DFT results

formula  symmetry  system  method  remark  result
zinc-blende CdTe  F-43m  interstitial H  r²SCAN+rVV10 with HSE06 band edges  -  highest stable charge 1 e; lowest stable charge -1 e
4H-SiC(000-1) terminated by one H per top-layer C atom, after adsorption of 4.1 H nm⁻²  -  removal of one surface atom as SiH(g), 0.98 nm² supercell  r²SCAN+rVV10  not checked against measurements; a rebuilt layer, which a real surface needn't reach; an upper bound; on the hexagonally stacked one of this polytype's two terraces  removal energy (at the easiest site found, with any ligands taken from the surface) 9.14 eV